HSE06 on r²SCAN geometries gives an O atom (bonded to 2 In and 1 Ga; 3.45 Å from the defect) at an O vacancy holding two H (charge +2; as one H on metal and a hydroxyl; the missing O was bonded to 2 In and 1 Ga; nearest metals Ga at 1.9 Å, In at 2.1 Å, In at 2.2 Å, Ga at 3.2 Å and Ga at 3.2 Å) in amorphous indium gallium zinc oxide with an atomic ratio of In:Ga:Zn = 1:3:2 (remark: such values missed their lab check; a learned potential made the glass) a ¹⁷O quadrupole coupling constant (C_Q) of 4.20 MHz.
HSE06 on r²SCAN geometries predicts that an O atom (bonded to 3 In and 1 Zn at 1.93 to 2.21 Å) in amorphous In-Ga-Zn oxide (In:Ga:Zn = 3:1:2) (defect-free, quenched sample 3) (remark: such values missed their lab check; a learned potential made the glass) has a ¹⁷O quadrupole coupling constant (C_Q) of 2.73 MHz.